| formula | system | theory | remark | O K-edge absorption cross section at the 1st of 2 peaks [Mb] | σ_abs at O K-edge peak 2 of 2 [Mb] |
|---|---|---|---|---|---|
| amorphous-phase InGaZnO₄ | O atom (of a hydroxyl; neighbours In at 2.14 Å (which has 6 O), Zn at 2.21 Å (6 O); H at 0.981 Å; 0.98 Å from the defect) at interstitial H (charge +1; as a hydroxyl; nearest metals Zn at 2.5 Å, Zn at 2.5 Å, In at 2.6 Å, In at 2.8 Å and In at 3.1 Å), 1 eV smearing, energy calibration from the experimental ZnO peak position | LAK with a full core hole on r²SCAN geometries | not checked against measurements; a learned potential made the glass; includes a lasting rearrangement of the glass | 0.91 | 1.26 |